Within CCSD(T)//ωB97X-D3(BJ), gaseous BHBr2 (name: dibromoborane) is found to have a vertical ionization potential of 10.88 eV and an adiabatic ionization potential of 10.59 eV.